Simulation summary

gaseous HfCp2Me, name: bis(cyclopentadienyl)(methyl)hafnium
functional: ωB97M-V//ωB97X-D3(BJ)
cation energy change on optimisation from the neutral molecule's geometry: -0.06 eV

gaseous SiCl3(dmae), name: trichloro(2-dimethylaminoethoxy)silane
functional: ωB97M-V//ωB97X-D3(BJ)
cation energy change on optimisation from the neutral molecule's geometry: -0.90 eV

gaseous WS2, name: tungsten disulfide
functional: ωB97M-V//ωB97X-D3(BJ)
remark: a ground state's spin is unsure
cation energy change on optimisation from the neutral molecule's geometry: -0.18 eV
energy of the relaxed anion relative to the anion at the neutral geometry: -0.34 eV

gaseous ZnCl(O2CH), name: chloro(formato)zinc
functional: ωB97M-V//ωB97X-D3(BJ)
E(cation, rearranged minimum) − E(cation, neutral geometry): -0.56 eV

gaseous IrO2, name: iridium dioxide
functional: ωB97M-V//ωB97X-D3(BJ)
cation energy change on optimisation from the neutral molecule's geometry: -0.14 eV
energy of the relaxed anion relative to the anion at the neutral geometry: -0.04 eV

gaseous Me2SO, name: dimethyl sulfoxide
functional: ωB97M-V//ωB97X-D3(BJ)
cation energy change on optimisation from the neutral molecule's geometry: -0.24 eV

gaseous CF2I, name: difluoroiodomethyl radical
functional: ωB97M-V//ωB97X-D3(BJ)
cation energy change on optimisation from the neutral molecule's geometry: -1.18 eV
energy of the relaxed anion relative to the anion at the neutral geometry: -1.54 eV

gaseous CH2SiH3, name: silylmethyl radical
functional: ωB97M-V//ωB97X-D3(BJ)
E(cation, rearranged minimum) − E(cation, neutral geometry): -2.56 eV
energy of the relaxed anion relative to the anion at the neutral geometry: -0.26 eV

gaseous GaF3, name: gallium trifluoride
functional: ωB97M-V//ωB97X-D3(BJ)
cation energy change on optimisation from the neutral molecule's geometry: -1.09 eV
energy of the relaxed anion relative to the anion at the neutral geometry: -1.19 eV

gaseous Ru(CO)3(PF3), name: tricarbonyl(trifluorophosphine)ruthenium
functional: ωB97M-V//ωB97X-D3(BJ)
cation energy change on optimisation from the neutral molecule's geometry: -1.05 eV
energy of the relaxed anion relative to the anion at the neutral geometry: -0.43 eV

gaseous MoF(OH), name: fluoro(hydroxo)molybdenum
functional: ωB97M-V//ωB97X-D3(BJ)
cation energy change on optimisation from the neutral molecule's geometry: -0.41 eV

gaseous MgH(tBu), name: (tert-butyl)hydridomagnesium
functional: ωB97M-V//ωB97X-D3(BJ)
cation energy change on optimisation from the neutral molecule's geometry: -0.66 eV